HSE06 predicts that V_Si near the interface of Si₀.₅Ge₀.₅ grown pseudomorphically on Si(001) (at a depth of 7.7 Å in the Si₀.₅Ge₀.₅ from interface 1, with 2 Ge + 2 Si as nearest neighbors) (remark: one site in one model; this method missed its lab check) has an energy of the 0/-1 transition level relative to the valence-band edge of Si₀.₅Ge₀.₅ of 0.40 eV, an energy from the 0/-1 defect transition level up to the Si₀.₅Ge₀.₅ CBM of 0.34 eV, a Fermi energy relative to the Si VBM at which charge states 0 and -1 are equally stable of 0.91 eV, a CTL (0/-1) depth below the Si CBM of 0.22 eV, an energy of the -1/-2 transition level relative to the valence-band edge of Si₀.₅Ge₀.₅ of 0.65 eV and an energy from the -1/-2 defect transition level up to the Si₀.₅Ge₀.₅ CBM of 0.09 eV.